Simulation summary

Within LDA, a sheet of TiS2 (on the lattice of TiSe2) is found to have a conduction band minimum below the vacuum level of 5.90 eV.
Within PBEsol, a free-standing 2D crystal of W2MoS3Se3 (+1.2% uniaxial strain in its plane, at right angles to a shortest lattice vector) (remark: doubtful) is found to have a conduction band minimum below the vacuum level of 3.68 eV.
Within PBE, a free-standing 2D crystal of Sb3InSe2Te4 (remark: doubtful) is found to have a conduction band minimum below the vacuum level of 4.43 eV.
A free-standing 2D crystal of Bi2InSbSe6 was studied in LDA (remark: doubtful), where its conduction band minimum below the vacuum level equals 5.30 eV.
Within r2SCAN, a free-standing 2D crystal of tin(IV) selenide is found to have a conduction band minimum below the vacuum level of 5.24 eV.
Within PBE, a free-standing 2D crystal of Sb2SeTe2 is found to have a conduction band minimum below the vacuum level of 4.39 eV.
A free-standing 2D crystal of ordered W0.5Mo0.5Te2 (+0.8% biaxial strain in its plane) was studied in PBE, where its conduction band minimum below the vacuum level equals 3.82 eV.
Within PBEsol, a free-standing 2D crystal of SnPt4Se10 (+3% biaxial strain in its plane) is found to have a conduction band minimum below the vacuum level of 4.52 eV.
Within PBEsol, a free-standing 2D crystal of ordered In0.5Ga0.5S (remark: doubtful) is found to have a conduction band minimum below the vacuum level of 4.15 eV.
A free-standing 2D crystal of gallium(II) telluride was studied in HSE06@PBE, where its conduction band minimum below the vacuum level equals 3.64 eV.
A sheet of BiSb3S6 (+0.5% uniaxial strain in its plane, at right angles to a shortest lattice vector) was studied in PBE (remark: doubtful), where its conduction band minimum below the vacuum level equals 3.85 eV.
Within PBEsol, a free-standing 2D crystal of manganese phosphorus trisulfide (remark: not the ground state) is found to have a conduction band minimum below the vacuum level of 5.27 eV.